With hybrid DFT (HSE06), we obtain for β-gallium sesquiselenide (Cc) a computed least direct gap of 2.10 eV, a density of 4.90 g/cm³ and an energy above competing phases of -16 meV/atom. Experiment gives it a band gap of 1.98 eV (β, 300 K, electrical).
With hybrid DFT (HSE06), we obtain for MnCs2S2 (Ibam) a computed least direct gap of 3.61 eV.
With hybrid DFT (HSE06), we obtain for CsTa(PO4)2 (P-3) a computed least direct gap of 5.44 eV.
With hybrid DFT (HSE06), we obtain for V2HoCaO6 (Pc) (remark: 4f levels left out) a computed least direct gap of 2.02 eV.
Calculations on defect chalcopyrite mercury gallium telluride (I-4) with hybrid DFT (HSE06) yield a computed least direct gap of 1.47 eV.
With r2SCAN+U, we obtain for V3AlO9 (C2/c) a computed least direct gap of 2.81 eV.
With DFT (r2SCAN), we obtain for hafnium titanate (Cmmm) a computed least direct gap of 2.65 eV.
Calculations on Mn2MoP12 (C2/c) with hybrid DFT (HSE06) yield a computed least direct gap of 1.17 eV, a density of 4.51 g/cm³ and an energy above competing phases of 16 meV/atom.
Calculations on Ag2PbGeS4 (Ama2) with hybrid DFT (HSE06) yield a computed least direct gap of 2.34 eV. In experiments on it, the band gap is 1.68 eV (orthorhombic).
Calculations on Ca2(CN2)I2 (C2/m) with hybrid DFT (HSE06) yield a computed least direct gap of 4.98 eV.
With hybrid DFT (HSE06), we obtain for Ra2HCl2F (P4/nmm) a computed least direct gap of 5.26 eV.
With hybrid DFT (HSE06), we obtain for CaLi2I4 (C2/m) a computed least direct gap of 5.09 eV and a computed band gap with spin-orbit coupling of 4.73 eV.
With hybrid DFT (HSE06), we obtain for CuNaS2 (Cccm) a computed least direct gap of 1.00 eV.
With hybrid DFT (HSE06), we obtain for Mn3Ga2O8 (C2/m) a computed least direct gap of 2.64 eV.
Calculations on ThCaI6 (P-31c) with hybrid DFT (HSE06) yield a computed least direct gap of 4.16 eV.
With r2SCANh, we obtain for TaCu2KS4 (Ama2) a computed least direct gap of 2.96 eV, a density of 4.15 g/cm³ and an energy above competing phases of -5 meV/atom.